DFT results

isotropic Eliashberg theory in r2SCAN predicts that Nb2MoAl [P4_2/mmc] (spin-orbit: if heavy) has a Tc from the isotropic Eliashberg equations using r2SCAN with any SOC correction applied of 16.3 K.
Eliashberg theory (on r2SCAN's linear response, with PBEsol's spin-orbit correction) gives Hf2Zr2CuHg [P4/mmm] (spin-orbit: if heavy) a Tc from the isotropic Eliashberg equations using r2SCAN with any SOC correction applied of 0.5 K, an anisotropic Eliashberg Tc (r2SCAN, with any spin-orbit correction) of 0.8 K, a r2SCAN e-ph coupling parameter λ (incl. SOC correction, if any) of 0.46, a logarithmic moment ω_log of the Eliashberg spectral function at the r2SCAN level, after any spin-orbit correction of 10.5 meV, a γ (r2SCAN, with SOC correction if any) of 12.64 mJ/(mol K²) and a clean-limit London penetration depth (r2SCAN, with any spin-orbit correction) of 83 nm.
Eliashberg theory (on r2SCAN's linear response, with PBEsol's spin-orbit correction) gives Hf3TiN4 [Pm-3m] (spin-orbit: if heavy) a Tc from the isotropic Eliashberg equations using r2SCAN with any SOC correction applied of 16.1 K, an anisotropic Eliashberg Tc (r2SCAN, with any spin-orbit correction) of 16.5 K, a r2SCAN e-ph coupling parameter λ (incl. SOC correction, if any) of 1.07, a logarithmic moment ω_log of the Eliashberg spectral function at the r2SCAN level, after any spin-orbit correction of 21.6 meV, a γ (r2SCAN, with SOC correction if any) of 14.16 mJ/(mol K²) and a clean-limit London penetration depth (r2SCAN, with any spin-orbit correction) of 35 nm.
isotropic Eliashberg theory in r2SCAN gives Nb4SiC3 MAX phase (spin-orbit: if heavy) a Tc from the isotropic Eliashberg equations using r2SCAN with any SOC correction applied of 10.5 K.